First-principles data

unsupported 6-cation-layer ZrO2 (010) slab cleaved from the monoclinic P21/c phase, 1 O removed per 27 Å² of each surface, with 2 Cl added in place of each; r2SCAN+rVV10 (remark: not checked against measurements); γ_surf (mean of both faces, relative to the crystal and free HCl and H2O at 0 K) 1.14 J m-2; excess energy over the bulk monoclinic (P21/c) polymorph and free HCl and H2O molecules at 0 K 318.2 meV per cation; E_sub per substitution of 2 Cl for one O on the pristine slab, using HCl and producing H2O (negative when energetically favoured) -0.770 eV; magnitude of the vacuum-level step across the film 0.00 eV; IE shift vs. bare film (from bulk Ev, avg. of both faces) 0.50 eV
gas-phase ion-pair formation e⁻ + AlMe(O2CH) → Al(O2CH)⁺ + CH3⁻ + e⁻; CCSD(T)//ωB97X-D3(BJ) (remark: not checked against measurements); thermochemical reaction threshold ΔE(0 K) 10.08 eV